Computed values

Compound; Symmetry; Case; Functional; Remark; E_vac − EF [eV]
SnNi2Se3; #164; (0001) face, 5.1-Å-thick slab; GGA-PBEsol; -; 4.2
Nb2WS6; C2/m; sheet, 1 layer; HSE06+D3(BJ); -; 5.7
Ba2PdGa2; -; (001) film, about 11 Å thick (on the ordered crystal's own axes), with In for the outermost Ga; GGA-PBEsol; -; 2.8
AuSnAs; -; (11-20) film, about 8 Å thick (on the ordered crystal's own axes), with Li for the outermost Au; r2SCAN meta-GGA; -; 3.7
Mg4La2PtPd; Amm2; (010) surface, 10.7 Å film; r2SCAN+D3(BJ)+SOC; -; 3.2
MnCoPt2Ni2; #10; (001) face, 12.7-Å-thick slab; GGA-PBEsol; -; 5.1
germanium monosulfide; -; S-site N in a sheet, with 11.1% nitrogen; DFT-LDA; doubtful: a missing or small moment may come from starting with too little spin, or none; 6.0
MnFeGa; I4mm; (110) surface, 9.2 Å film; HSE06 hybrid DFT; doubtful: the result may owe much to the strain of another method's geometry; 4.5
In2Te; #63; (100) face, 8.7-Å-thick slab; HSE06 hybrid DFT; -; 4.2
FePt3; #139; (100) face, 3.9-Å-thick slab; r2SCAN meta-GGA; -; 5.3
HfTiTe4; Imma; (110) surface, 8.3 Å film; r2SCAN meta-GGA; -; 5.1
SrCa3Rh; #2; (001) face, 7.0-Å-thick slab; r2SCAN+SOC; -; 2.6